First-principles data

[r2SCAN shifted to the HSE06 gap] Ho3InS6 in Pnnm (remark: 4f levels left out): theoretical offset of the absorption onset above the band gap = 0.64 eV, threshold energy for direct absorption of 10 per micrometer = 3.43 eV, α_direct at λ = 589 nm = 0.21 per μm, ideal PCE at 0.5 μm absorber thickness (direct transitions only) = 12.4 %
[r2SCAN+rVV10] Sr2Pt2Bi3 in C2/m: n(Pt 5d) per atom summed over filled states = 9.2, occupied Pt 5d band center relative to the Fermi level = -2.94 eV, n(Bi 6s) per atom summed over filled states = 1.9, occupied Bi 6s band center relative to the Fermi level = -11.06 eV, n(Bi 6p) per atom summed over filled states = 3.6, occupied Bi 6p band center relative to the Fermi level = -3.12 eV
[r2SCAN shifted to the HSE06 gap] Fr2KPdF6 in I4/mmm: threshold energy for direct absorption of 1 per micrometer = 3.45 eV, theoretical offset of the absorption onset above the band gap = 0.53 eV, threshold energy for direct absorption of 10 per micrometer = 5.95 eV, α_direct at λ = 589 nm = 0.00 per μm, ideal PCE at 0.5 μm absorber thickness (direct transitions only) = 0.9 %
[DFT (r2SCAN)] ZrTi2Ga4 in I4/mmm: mean Bader atomic volume of zirconium = 16.1 Å^3, mean Bader atomic volume of titanium = 11.6 Å^3, mean Bader atomic volume of gallium = 19.1 Å^3
[hybrid DFT (HSE06)] FeRu3Ir4 in C2/m: theoretical band-gap energy = 0.00 eV
[DFT (r2SCAN)] La2AuZn3Ge4 in P-4m2: plasma energy = 4.52 eV, square root of the mean-square Fermi velocity = 9.12 ×10⁵ m/s, ρ0λ product = 24.5 ×10⁻¹⁶ Ω m², smallest intraband plasma frequency = 1.79 eV, plasma frequency along the direction where it is highest = 5.39 eV, ρλ along the most favorable axis = 18.0 ×10⁻¹⁶ Ω m²
[DFT (r2SCAN)] TiRhCuIn in F-43m: n(In 5s) per atom summed over filled states = 1.2, occupied In 5s band center relative to the Fermi level = -6.73 eV, n(In 5p) per atom summed over filled states = 2.6, occupied In 5p band center relative to the Fermi level = -3.30 eV
[hybrid DFT (HSE06)] C4H6ClLiN2 in Pca21: theoretical band-gap energy = 6.15 eV
[DFT (r2SCAN)] NiCo2IrSe8 in P2/m: mean sphere-integrated spin moment per Co atom = 1.44 Bohr magnetons
[DFT (r2SCAN)] Mg3Pt12Cu in P4/mmm: mean atomic volume = 15.0 Å³ per atom
[DFT (r2SCAN)] Ta3MnFe2 in Cmmm: electronic density of states at the Fermi level N(EF) = 0.57 per eV per atom
[r2SCAN+rVV10] SnF2 in P-3m1: theoretical band-gap energy = 3.36 eV